{"compound": "tetragonal Ca2RbAsSe", "space_group": "I-4m2, #119", "method": "r2SCAN0", "calculated lowest direct bandgap [eV]": 2.288}
{"compound": "Cu5Co3", "space_group": "P-6m2", "system": "at 4 GPa", "method": "PBE", "volume [Å3/atom]": 12}